Computed values

Task: estimate the r2SCAN result for PtMn8 (space group I4/mmm, #139).
Answer: reflectance at 589 nm 70.90 %, refractive index at 589 nm 3.961, extinction coefficient at 589 nm 5.462, refractive index at 193 nm 0.924 and extinction coefficient at 193 nm 2.159

Task: estimate the SG4 result for RuNiAu5Al (space group Pmm2, #25).
Answer: reflectance at 589 nm 61.01 %, refractive index at 589 nm 3.055, extinction coefficient at 589 nm 3.860, refractive index at 193 nm 1.572 and extinction coefficient at 193 nm 1.770

Q: What does HSE06+BSE give for KAlSe2 (space group I4/mcm, #140) (-1.2% biaxial strain in the (001) plane)?
A: The reflectance at 589 nm is 17.66 % and the refractive index at 589 nm is 2.450.

Q: What does PBEsol give for W3ReMn8 (space group P3m1, #156) (remark: doubtful: two programs disagree under PBEsol)?
A: The reflectance at 589 nm is 66.30 %, the extinction coefficient at 589 nm is 4.449 and the extinction coefficient at 193 nm is 2.737.

Task: estimate the r2SCAN result for LiTiPtGa (space group P42/mmc).
Answer: reflectance at 589 nm 58.88 %, refractive index at 589 nm 3.424, extinction coefficient at 589 nm 3.706, refractive index at 193 nm 1.220 and extinction coefficient at 193 nm 2.044

Q: What does r2SCAN give for TaNi2Pd (space group Pmmn, #59)?
A: The reflectance at 589 nm is 54.45 %, the refractive index at 589 nm is 4.386, the extinction coefficient at 589 nm is 3.083, the refractive index at 193 nm is 1.400 and the extinction coefficient at 193 nm is 2.213.

Task: estimate the r2SCAN+rVV10 result for Yb3InC (space group Pm-3m, #221).
Answer: reflectance at 589 nm 62.42 %, refractive index at 589 nm 1.113, extinction coefficient at 589 nm 2.717, refractive index at 193 nm 0.910 and extinction coefficient at 193 nm 1.410

Q: What does r2SCAN+rVV10 give for CoPdAs (space group P4/nmm, #129)?
A: The reflectance at 589 nm is 49.82 %, the refractive index at 589 nm is 3.213, the extinction coefficient at 589 nm is 2.804, the refractive index at 193 nm is 1.969 and the extinction coefficient at 193 nm is 1.786.